Computed values

glassy Si4O5N2, one H2O molecule, at one cell's bottleneck, in a ring of 8 Si, 4 N and 4 O atoms, centred 1.59 Å from the nearest atom of the undisturbed glass, closest contact H to O 1.38 Å | r²SCAN+rVV10 (remark: not checked against measurements; a learned potential made the glass; for the intact gas, which may also react with the glass) | permeation activation energy EP (maximum along the most favorable pathway through the glass, measured from the free gas) 0.89 eV | diffusion barrier (highest point on the lowest-barrier path through the glass, relative to the lowest-energy site) 1.70 eV | zero-point energy correction to the permeation barrier 0.14 eV
CF4/Ru(0001) | rev-vdW-DF2 (remark: this method missed its lab check) | adsorption energy ΔE_ads (exothermic negative) -0.15 eV | formation energy (gas-phase references: HF, CH4, H2) 2.37 eV
gaseous bis(dimethylamino)dimethylsilane (SiMe2(NMe2)2), Si atom (bonded to 2 N and 2 C), isolated molecule | r²SCAN on r²SCAN+rVV10 geometries | Bader charge on Si in the ground state 2.95 e | final-state partial charge on Si from Bader analysis, including the charge of the core hole 2.45 e
diamond cubic Si in Fd-3m, Zn on Si's site next to Zn on Si's site, charge -1, spin 1/2, about C2h symmetry, nucleus: Si with 4 Si at 2.35 to 2.36 Å, 3.81 Å from the atom with the most spin, mean of 4 alike | hybrid DFT (HSE06) (remark: probably depends on the cell's size; the isotropic part lacks core polarization) | ²⁹Si HFC Axx (principal value of smallest magnitude) -2.32 MHz | intermediate-magnitude principal value of the ²⁹Si hyperfine tensor -2.53 MHz | ²⁹Si A-tensor eigenvalue of greatest magnitude -10.2 MHz
gas-phase dissociation HfCl4(PMe3) → HfCl4 + PMe3 | PBE0-D3(BJ)//ωB97X-D3(BJ) (remark: not checked against measurements) | energy required to break the bond at T = 0 K 1.13 eV
BH2/Mo(110) | rev-vdW-DF2 (remark: this method missed its lab check) | E_f (vs. BH3(g), H2(g)) -2.46 eV
regular Si-Si bond with added H near the interface of nitrided SiO2 on Si(001), 1.2 Å into the Si from interface 1 | hybrid DFT (HSE06) (remark: one site in one model; the defect moves or rebonds away from this site) | net spin magnetic moment in charge state 0 1 μB | d(H–Si), shortest bond of the H atom, q = 0 1.494 Å | IAO charge on the hydrogen atom (q = 0) -0.15 e | peak single-atom spin from Hirshfeld population analysis, on Si, in the 0 charge state 0.52 μB
monoclinic gallia, N_O-F_O associate, charge 0, on the O site with 3 Ga at 1.84 to 1.94 Å and the O site with 4 Ga at 1.87 to 2.07 Å, atom: Ga with 5 O at 1.96 to 2.14 Å and 1 N at 1.97 Å, 2.0 Å from the defect | r²SCAN ΔSCF (remark: such values missed their lab check, which had only other elements) | Ga 2p binding energy shift with respect to the corresponding site in the pristine bulk -0.39 eV | Ga 2p binding energy minus its site-averaged value in the defect-free lattice -0.44 eV | initial-state contribution to the Ga 2p core-level shift relative to the same site in the perfect crystal -0.28 eV | final-state term of the Ga 2p CLS (referenced to the equivalent site in the defect-free bulk) -0.11 eV
non-crystalline InGaZnO4 formed by cooling at 3 kelvin per picosecond, Zn atom (bonded to 3 O; to 4 O without the defect; 3.18 Å from the defect) at interstitial H (charge -1; as a hydroxyl; nearest metals In at 2.5 Å, In at 2.5 Å, In at 2.7 Å, Zn at 2.8 Å and Zn at 2.8 Å) | DFT (r2SCAN) (remark: not checked against measurements; a learned potential made the glass; it may ionize in a larger cell; metals trap two of the electrons, and in HSE06 such forms are almost never as stable as charge +1; includes a lasting rearrangement of the glass; without the cell's charged background, about 0.2 eV higher per unit of positive charge; with the core hole its sign may differ) | initial-state Zn 1s binding energy relative to the average for zinc in the defect-free film -0.07 eV | initial-state ΔBE(Zn 1s) vs. the same atom without the defect -0.04 eV
isomerization of the cyclic adsorbate cyclo[C(CHC)CHCHCHCH]* to ring-opened CHCHC(CHC)CHCH* on Co(0001) | optB88-vdW//rev-vdW-DF2 (remark: not checked against measurements) | energy change of the surface reaction, each species adsorbed on its own 0.39 eV
Mo2N in I41/amd, randomly placed Cl atoms on N sites, 12.0 per 100 lattice sites, or 36% of the N sites | DFT (PBEsol) (remark: the perfect host distorts too; even the perfect host changes shape in PBEsol, so it may not keep this structure; the lattice partly rebuilt itself on relaxing; a cell changed shape, which a film might not allow; not fully relaxed) | ρ_calc 8.83 g/cc | ΔV/V0 vs. the defect-free crystal with equal site count (uncertainty ≥ 0.5 percentage points) 12.6 %
a-In–Ga–Zn–O with cation ratio In:Ga:Zn = 1:1:2, O atom (neighbours Zn at 1.81 Å (which has 3 O), Zn at 1.97 Å (4 O), In at 2.08 Å (4 O); 3.97 Å from the defect) at an O vacancy holding one H (charge 0; as H on metal; the missing O was bonded to 3 In and 1 Zn; nearest metals Zn at 1.9 Å, In at 2.2 Å, In at 2.8 Å, In at 3.4 Å and Zn at 3.8 Å) | LAK on r²SCAN geometries (remark: not checked against measurements; a learned potential made the glass; this form is never the stable one in HSE06) | Fermi contact coupling A_iso of ¹⁷O -55.5 MHz | ¹⁷O hyperfine tensor eigenvalue closest to zero -35.0 MHz | intermediate-magnitude principal value of the ¹⁷O hyperfine tensor -35.0 MHz | oxygen-17 principal hyperfine parameter A of largest magnitude -96.5 MHz
beta-trisilicon tetranitride, O_N-C_Si associate, charge 0, spin 1/2, on the N site with 3 Si at a mean 1.73 Å, about Cs symmetry, nucleus: Si with 4 N at 1.72 to 1.77 Å, 2.79 Å from the atom with the most spin, mean of 2 alike | PBEsol on HSE06 geometries | spin-up minus spin-down electron count in the atom's Voronoi cell 0.016 electrons
InGaZnO4 (R3m) with La on 25% of the Zn sites (3.1×10²¹ cm⁻³), crystal with Ga and Zn in separate layers, periodic array of neutral dopants, at the undoped r2SCAN lattice, no spin-orbit coupling | HSE06 on r²SCAN geometries (remark: this method missed its lab check) | m*e,opt 0.623 m₀ | ħω_p 2.61 eV
short-circuited TaC(111)/ZrO2(001)/TaC(111) capacitor with a polar Pca2_1 film and Ta-terminated electrodes, 8 cation planes thick, rock-salt TaC strained to fit the film, abrupt single-domain model, polarization counted from cubic fluorite | r²SCAN+rVV10 (remark: not checked against measurements) | out-of-plane polarization change ΔPz from cubic fluorite to the film-center structure at zero field 61.3 μC cm⁻² | displacement field D in the middle of the film 62.8 μC cm⁻² | out-of-plane strain at the film center relative to bulk with the same in-plane lattice parameters -0.4 % | average out-of-plane polar cation–anion displacement in the bulk 0.29 Å
ferroelectric lithium metatantalate in R3c, Y_Ta center | hybrid DFT (HSE06) (remark: the host's gap is unsure) | (3+/4+) transition level above the valence band 0.46 eV | (3+/4+) transition level below the conduction band 5.03 eV | (2+/3+) triple donor level above the valence band 0.89 eV | (2+/3+) triple donor level below the conduction band 4.60 eV | (2-/2+) transition level above the valence band 1.33 eV | (2-/2+) transition level below the conduction band 4.16 eV
amorphous indium zinc oxide with an atomic In:Zn ratio of 2:1, In atom (bonded to 6 O; 3.62 Å from the defect) at an O vacancy holding one H (charge +1; as H on metal; the missing O was bonded to 4 In; nearest metals In at 2.1 Å, In at 2.2 Å, In at 2.6 Å, In at 3.0 Å and In at 3.5 Å) | DFT (r2SCAN) (remark: such values missed their lab check, which had only other elements; a learned potential made the glass; the sign means little, as η is near 1) | quadrupole coupling constant C_Q of ¹¹⁵In -55 MHz | electric-field-gradient (EFG) asymmetry η 0.93
a free-standing (001) film of 6 cation layers cut from polar orthorhombic (Pca21) ZrO2, polar axis c, 1×2 cell, with 1 × (F⁻ added on the positive face and O replaced by F on the negative face) per 53 Å² cell | r²SCAN+rVV10 (remark: not checked against measurements) | polymorph energy of the bulk from which the slab was cut, measured from the monoclinic (P21/c) bulk 34.8 meV per cation | vacuum-level shift on going from the negatively to the positively polarised face 0.45 eV
RP Ba2HfO4, (001) film at 0% biaxial strain, space group I4/mmm | DFT (PBEsol) (remark: not checked against measurements) | minimum Γ-point optical phonon wavenumber (28-atom cell, without LO/TO splitting) 38 cm^-1 | highest Γ-point optical phonon frequency (28-atom cell, without LO-TO splitting) 801 cm^-1
Sb in place of one Sc atom 4.9 Å below the Al/Sc-terminated Al3Sc(111) surface | r²SCAN+rVV10 on rescaled rev-vdW-DF2 geometries (remark: the same calculation in rev-vdW-DF2 missed its lab check on pure metals) | substitutional impurity formation energy (μ_Sb set by gaseous SbH3 minus 3/2 H2, μ_Sc by bulk solid Sc) 2.76 eV
N2/CoSi(100) with mixed Co/Si termination | rev-vdW-DF2 | adsorption zero-point energy difference, adsorbed minus free state 0.06 eV | net charge of the adsorbed species by Bader analysis -0.25 e | ΔΦ (after minus before adsorption) at one adsorbate per 1.17 nm² 0.16 eV | maximum harmonic vibrational wavenumber of the adsorbate 2152 cm^-1
wet-etch step in which H3PO4 in water breaks the Si-O bond of the SiO2 cluster model Si(OSiH3)2(OH)-OSiH3, 3 further explicit waters, etchant at 1 mol/L, associative path | ωB97M-V/SMD//B3LYP-D4 (remark: this method missed its lab check) | ΔG‡ at 25 °C (maximum rise in G from the reactants or any prior minimum) 74.6 kJ/mol | log10 of the Eyring rate constant per bond (s⁻¹) at 25 °C and 1 M etchant -0.3 | log_10 of the second-order transition-state theory rate constant per bond in M⁻¹ s⁻¹ (25 °C, dilute limit) -0.3
aqueous [Sb(C3H2O4)(OH)2(H2O)]⁻, seesaw, singlet, ligand bound by 1 carboxyl O; ligand, in any protonation state: malonate | B3LYP-D4/C-PCM with no outer waters | O-H bond distance (most positive H) 0.970 Å | vibrational ZPE 271.0 kJ/mol | coordination number of Sb 4
Cl on O's site in amorphous In-Ga-Zn oxide (In:Ga:Zn = 2:2:1), at an O site originally bonded to Ga at 1.83 Å, Ga at 1.87 Å, In at 2.19 Å, Fermi level at the conduction band minimum, against ½Cl2 and ½O2 | DFT (r2SCAN) (remark: a learned potential made the glass; not checked against measurements; one site in one model; in a larger cell the conduction band may take its electrons) | ΔEf (charge -1) 3.58 eV